germanium in Fd-3m, no. 227, coherent twin boundary with (111) as the twin plane, 2% in-plane biaxial tension (strain)
functional: HSE06 on r2SCAN geometries
remark: not checked against measurements; the cell has little or no gap
fault energy per unit area: 40.8 mJ/m²

niobium in Im-3m, no. 229, coherent twin boundary with (112) as the twin plane, after in-plane rigid-body translation from the ideal configuration
functional: LDA on r2SCAN geometries
remark: not checked against measurements
fault energy per unit area: 273 mJ/m²

aluminum phosphide in F-43m, no. 216, antiphase boundary with (112) as its boundary plane, after in-plane rigid-body translation from the ideal structure, average of two inequivalent boundaries
functional: LDA on r2SCAN geometries
remark: not checked against measurements; the two boundaries charge each other, so it depends on their spacing
fault energy per unit area: 1324 mJ/m²

(111) intrinsic stacking fault in a zinc-blende Ga0.25Al0.75P random alloy, unsegregated
functional: PBEsol on r2SCAN geometries
remark: the same calculation in r2SCAN missed its lab check
γSF: 17.1 mJ/m²

aluminum nitride in P6_3mc, no. 186, IDB*-type inversion domain boundary on the (10-10) plane, 2% in-plane biaxial tension (strain)
functional: PBEsol on r2SCAN geometries
remark: not checked against measurements
fault energy per unit area: 182 mJ/m²

ZnS in P63mc, inversion domain boundary of Holt's type on (10-10), after sliding sideways from the ideal structure
functional: DFT-r2SCAN
remark: not checked against measurements
fault energy per unit area: 2294 mJ/m²

tungsten disilicide in I4/mmm, no. 139, stacking fault with (110) as the fault plane, fault vector 1/4[1-11], 2% in-plane biaxial tensile strain
functional: PBEsol on r2SCAN geometries
remark: the same calculation in r2SCAN missed its lab check
fault energy per unit area: 372 mJ/m²

BP in F-43m, shifted antiphase boundary on (110)
functional: DFT-r2SCAN
remark: not checked against measurements
fault energy per unit area: 1844 mJ/m²

aluminum antimonide in F-43m, no. 216, coherent twin boundary with (111) as the twin plane, rotational twin, 3% out-of-plane tensile strain, constant-stress energetics (work against the stress included)
functional: DFT-r2SCAN
remark: not checked against measurements
fault energy per unit area: 9.1 mJ/m²

(0001) I2 stacking fault in random hcp Ru0.75Re0.25, unsegregated
functional: RPBE on r2SCAN geometries
remark: the same calculation in r2SCAN missed its lab check
γSF: 569 mJ/m²

(0001) I2 stacking fault in random hcp Ru0.5Re0.5, unsegregated
functional: DFT-r2SCAN
remark: this method missed its lab check
γSF: 540 mJ/m²

titanium aluminide in P4/mmm, no. 123, SESF on the (111) plane, 1/6[11-2] shear on each of two adjacent planes
functional: RPBE on r2SCAN geometries
remark: the same calculation in r2SCAN missed its lab check
fault energy per unit area: 152 mJ/m²